Calculated properties

Task: estimate the PBEsol result for the (110) surface of tetragonal Mn2Au3Al (space group #99) (7.1 Å thick film).
Answer: density of states within about 0.2 eV of the Fermi level 0.428 states/eV per atom and largest spin moment on one atom 4.038 μB

Q: What does LDA give for the (10-11) surface of rhombohedral Co2AgSn4 (space group #166) (3.6 Å thick film) (remark: doubtful)?
A: The density of states within about 0.2 eV of the Fermi level is 0.842 states/eV per atom.

Q: What does r²SCAN give for the (101) surface of tetragonal RhNi4 (space group #139) (10.0 Å thick film)?
A: The density of states within about 0.2 eV of the Fermi level is 1.027 states/eV per atom, the spin polarisation near the Fermi level is -63.07 % and the largest spin moment on one atom is 0.964 μB.

Task: estimate the r²SCAN result for the (101) surface of tetragonal Y3Ni2Zn (space group #123) (12.9 Å thick film).
Answer: density of states within about 0.2 eV of the Fermi level 0.678 states/eV per atom